{"compound": "pristine iridium (111) substrate", "system": "surface Ir atom (bonded to 9 Ir, and to 2 O of the adsorbate; 0.1 Å above the adsorbate-free surface's top heavy atom) beside the adsorbed product of the step O2 → O* + O* (O2 dissociates at its O-O bond), adsorbate coverage of 0.98 per nm²", "method": "r2SCAN on r2SCAN+rVV10 geometries", "remark": "the product may have lower forms", "Q_Bader of Ir (ground state) [e]": 0.41, "q_Bader(Ir) with the core hole (hole charge included) [e]": 0.24}